Computed values

Task: estimate the rev-vdW-DF2 result for the band of the Si-O stretch of OH bonded to Si (mixed with the bend of OH bonded to Si; motion of the slab's own bonds; 5 modes per cell) at the reacting site before the step Zn-O-H* + HfCl4 → Zn-O-HfCl3* + HCl (earlier: ZnMe2 binds at O-H and loses Me as CH4, then H2O replaces the grafted group's Me with OH, releasing CH4) on Q³ α-cristobalite SiO2(101) surface (4.9 SiOH nm⁻²) (1.6 nm² surface cell).
Answer: average length of the stretching bonds 1.638 Å